Formula & Space group & Theory & Result \\
\hline
Mn$_{3}$Rh$_{4}$Sn & I4/mmm, #139 & r²SCAN + SOC & MAE density -0.15 MJ/m³; magnetic anisotropy energy (MAE) -0.036 meV per magnetic atom; spin part of the magnetisation 1.36 T \\
Rb$_{2}$Pu$_{3}$VO$_{12}$ & C2/m, #12 & r²SCAN+U & magnetic moment at the V site 0.12 μB \\
Sr$_{3}$MgSb$_{2}$O$_{9}$ & P-3m1, #164 & DFT (r2SCAN) & valence-band separation E$_{v1}$ − E$_{v2}$ 0.00 eV \\
Mg$_{3}$Pt$_{2}$In & Fd-3m, #227 & DFT (r2SCAN) & average QTAIM atomic volume of Mg 7.0 Å³; average QTAIM atomic volume of Pt 37.3 Å³; average QTAIM atomic volume of In 17.8 Å³ \\
Sc$_{2}$IrPd$_{3}$Ge$_{4}$ & P-4m2, #115 & DFT (r2SCAN) & 3d-projected local density of states at the Fermi level per eV per scandium atom 1.04; 4d-projected local density of states at the Fermi level per eV per palladium atom 0.18; 5d-projected local density of states at the Fermi level per eV per iridium atom 0.40; 4s-projected local density of states at the Fermi level per eV per germanium atom 0.054; 4p-projected local density of states at the Fermi level per eV per germanium atom 0.34 \\
K$_{4}$CuV$_{5}$O$_{15}$Cl & P4, #75 & r²SCAN+U & total magnetic moment per atom 0.04 μB per atom \\
In2ZrBr4Cl2 & C2/m & r²SCAN+rVV10 & Cl 3p PDOS per atom integrated over occupied states 5.4; centre of gravity of the occupied Cl 3p states with respect to the top of the valence band -2.65 eV \\
BaCa$_{2}$MnSe$_{4}$ & Cmcm, #63 & r²SCAN+rVV10 & total magnetic moment per atom 0.00 μB per atom \\
Sr$_{2}$GaBiP & P2$_{1}$/m, #11 & r²SCAN+rVV10 & Ga-site V$_{zz}$ -7.39 ×10²¹ V/m²; EFG asymmetry parameter η at the Ga site 0.09; Ga quadrupolar coupling magnitude 30.6 MHz; highest NQR transition frequency for Ga 15.3 MHz; Bi-site V$_{zz}$ -40.0 ×10²¹ V/m²; EFG asymmetry parameter η at the Bi site 0.57 \\
K$_{2}$Ga$_{2}$Sb$_{2}$O$_{7}$ & P-3m1, #164 & DFT (r2SCAN) & valence-band separation E$_{v1}$ − E$_{v2}$ 0.24 eV \\
Rb$_{2}$CrH$_{5}$ & P4/mmm, #123 & DFT (r2SCAN) & conduction-band effective mass parallel to the ab plane 11 mₑ; electron effective mass along [001] 0.37 mₑ \\
TbTmS4 & Cm & r²SCAN shifted to the HSE06 gap & long-wavelength refractive index 2.46; ε$_{∞}$ 6.08; n at 589 nm 2.60; long-wavelength birefringence 0.357; refractive-index anisotropy at 589 nm 0.434; Abbe number (ν$_{d}$) 13 \\
HfZn$_{3}$ & R-3m, #166 & DFT (r2SCAN) & spectral width of the hyperbolic regime 0.00 eV; mean ε2 over 800–2500 nm (interband only, no Drude term) 41 \\
NaSrP & P-62m, #189 & r²SCAN+rVV10 & Pugh's ductility index (B/G) 1.30; longitudinal sound velocity v$_{L}$ 5.23 km s⁻¹; transverse elastic wave velocity v$_{t}$ 3.22 km s⁻¹; Debye-averaged speed of sound 3.55 km s⁻¹; Θ$_{D}$ 362 K; κ$_{L}$,min 0.76 W/m·K \\
Zn$_{2}$Sb & C2/m, #12 & DFT (r2SCAN) & ħω_p (intraband, unscreened) 6.82 eV; minimum principal-axis bare plasma energy ħω_p,min 4.62 eV; lowest plasmon energy 13.51 eV; plasmonic quality factor −ε$_{1}$/ε$_{2}$ at 633 nm 0.28; solar absorptance at zero transmittance 29 %; daylight transmission at 10 nm thickness 14 % \\
Li$_{2}$Ca$_{3}$NpO$_{6}$ & C2/m, #12 & DFT (r2SCAN) & conduction-band effective mass along a 29 mₑ \\